First-principles data

When NaLiTa₂O₆ [R3, rhombohedral] (R3 configuration, 50% heteroatomic pairs) is calculated with r2SCAN+D3(BJ), the relative energy taking the R3 atomic ordering with 100% unlike-species pairs as zero is 156.7 meV per atom.

When RhFeNi₂O₆ [R3, rhombohedral] (R3 configuration, 75% heteroatomic pairs) is calculated with SevenNet-0 (machine-learned potential), the relative energy taking the R3 atomic ordering with 100% unlike-species pairs as zero is 3.957 meV per atom.

We ran HSE06 on LiSc₂BiO₆ [R3, rhombohedral] (R3 configuration, 12% heteroatomic pairs) and found that its relative energy taking the R3 atomic ordering with 100% unlike-species pairs as zero is 69.31 meV per atom.

When Mg2RuFeO6 [R3] (R3 order with 23% unlike pairs) is calculated with PET-OMat-S (machine-learned potential), the relative energy taking the R3 atomic ordering with 100% unlike-species pairs as zero is 2.567 meV per atom.

When NaBi₂TaO₆ [R3, rhombohedral] (R3 configuration, 50% heteroatomic pairs) is calculated with r2SCAN-L (remark: doubtful: it includes the strain energy of another functional's geometry), the relative energy taking the R3 atomic ordering with 100% unlike-species pairs as zero is 24.60 meV per atom.

We ran MACE-MPA-0 (machine-learned potential) on KScIn₂Br₆ [R3, rhombohedral] (R3 configuration, 80% heteroatomic pairs) (remark: doubtful: a label or description may not fit the structure that was computed) and found that its relative energy taking the R3 atomic ordering with 100% unlike-species pairs as zero is -0.128 meV per atom.

We ran r2SCAN-L on MnCr₂GeS₆ [R3, rhombohedral] (R3 configuration, 75% heteroatomic pairs) (remark: doubtful: it includes the strain energy of another functional's geometry) and found that its relative energy taking the R3 atomic ordering with 100% unlike-species pairs as zero is -9.561 meV per atom.

When ZnAl2SnO6 [R3] (R3 order with 23% unlike pairs) is calculated with PBEsol, the relative energy taking the R3 atomic ordering with 100% unlike-species pairs as zero is 34.89 meV per atom.

When CdCr2VO6 [R3] (R3 order with 12% unlike pairs) is calculated with PET-OMat-S (machine-learned potential), the relative energy taking the R3 atomic ordering with 100% unlike-species pairs as zero is 20.16 meV per atom.

When NaLu₂NbO₆ [R3, rhombohedral] (R3 configuration, 75% heteroatomic pairs) is calculated with MACE-MPA-0 (machine-learned potential), the relative energy taking the R3 atomic ordering with 100% unlike-species pairs as zero is -3.373 meV per atom.

When LiNaPb₂Cl₆ [R3, rhombohedral] (R3 configuration, 38% heteroatomic pairs) is calculated with r²SCAN, the relative energy taking the R3 atomic ordering with 100% unlike-species pairs as zero is 19.63 meV per atom.

We ran mBEEF on Mg₂YAsO₆ [R3, rhombohedral] (R3 configuration, 54% heteroatomic pairs) and found that its relative energy taking the R3 atomic ordering with 100% unlike-species pairs as zero is -28.19 meV per atom.

When Mg2LaBiO6 [R3] (R3 order with 25% unlike pairs) is calculated with r²SCAN, the relative energy taking the R3 atomic ordering with 100% unlike-species pairs as zero is 39.65 meV per atom.

We ran r²SCAN on Na2MgHgF6 [R3] (R3 order with 46% unlike pairs) and found that its relative energy taking the R3 atomic ordering with 100% unlike-species pairs as zero is 14.21 meV per atom.

We ran PET-OMat-S (machine-learned potential) on Mg2ScWO6 [R3] (R3 order with 25% unlike pairs) and found that its relative energy taking the R3 atomic ordering with 100% unlike-species pairs as zero is 0.884 meV per atom.

We ran SevenNet-0 (machine-learned potential) on Mg2AgO6I [R3] (R3 order with 25% unlike pairs) and found that its relative energy taking the R3 atomic ordering with 100% unlike-species pairs as zero is 41.67 meV per atom.